Simulation summary

Sr2HfZrO6 in P4/mbm / GGA-PBEsol / formation energy -3.46 eV/atom
ZnTe in F-43m, -2% biaxial strain in the (110) plane / bond-order (force field) / energy relative to the unstrained cell 6.283 meV/atom / mean in-plane stress, positive in tension -1.812 GPa